DFT results

Q: What does r²SCAN+rVV10 with independent particles and HSE06's gap give for lithium disulfide (space group P6<sub>3</sub>/mmc, #194)?
A: The independent-particle electronic dielectric constant is 4.92, the difference in optical absorption threshold between polarizations is 0.42 eV, the theoretical maximum solar cell efficiency for a film 500 nm thick is 17.0 % and the optical absorption coefficient α at 589 nm is 0.00 per μm.